formula  space group  case  theory  result
Bi4O7  P-1  (1 1 0) facet  r²SCAN+rVV10  E_surf 0.6 J/m²
Fe7Ti5O18  P1  -  r²SCAN+U+rVV10  G-modulus 63 GPa; Young's modulus E 171 GPa
YScSe2  R3m  (01-12) facet  r²SCAN+rVV10  E_surf 0.9 J/m²
Sr2Ca2Bi2O  I4/mmm  -  r²SCAN  a-axis lattice thermal conductivity at room temperature (r2SCAN, phonon BTE) 3.32 W m-1 K-1; κ_lat,b (300 K, BTE, r2SCAN) 3.32 W m-1 K-1; lattice thermal conductivity κL in the c direction at room temperature from the phonon BTE with the r2SCAN functional 1.24 W m-1 K-1; cutoff MFP giving half of the total lattice thermal conductivity at room temperature by the BTE with the r2SCAN meta-GGA 25.7 nm; κL (avg., isotopically pure, 300 K, r2SCAN-BTE) 2.63 W m-1 K-1; 4ph scattering rate Γ_4ph normalised by the total rate for heat-carrying modes at room temperature (BTE with r2SCAN force constants) 16.6 %